tetragonal AISe by r²SCAN+rVV10 => crystallographic density Dx 5.72 g/cm^3, energy relative to competing phases -18 meV per atom, E_coh 3.30 eV per atom; vs measured: density = 5.81 g/cm³ (chalcopyrite, X-ray), cohesive energy = 3.122 eV per atom (heat of atomization)